According to r2SCAN+D3(BJ), the Ag-Au-Cu-Bi compound AgAuCuBi in P3m1, no. 156 has an electronic DOS in a window of about ±0.2 eV centered on the Fermi energy of 0.347 states/eV per atom. According to DFT (r2SCAN), TiWCoAl5 in P4/mmm has an electronic DOS in a window of about ±0.2 eV centered on the Fermi energy of 0.586 states/eV per atom.